Computed values

We ran r2SCAN on Zn solute at the (10-12)[1-210] symmetrical tilt grain boundary in hcp Ru (solute on the Ru site 1.3 Å away from the interface plane, boundary area of 0.69 nm² per solute atom) (remark: this method missed its lab check) and found that its segregation energy from substitutional solution in bulk ruthenium (negative when the solute is bound) is -0.31 eV.